First-principles data

r²SCAN+rVV10 predicts that a gain peak (mostly the O-H stretch of hydrogen-bonded OH bonded to Si) in the infrared difference spectrum (after less before, reacting groups only, field normal to the surface, 20 cm-1 line width) of the step O-Ru(C5H5)* + HCOOH → O-Ru(O2CH)* + CpH (earlier: RuCp2 binds at O-H and loses Cp as CpH) on α-cristobalite SiO$_2$(101) surface with 4.9 single silanol groups per nm² (cell area 1.6 nm²) (remark: such values missed their lab check in r2SCAN+rVV10; the product may have lower forms) has a harmonic frequency of 3470 cm-1.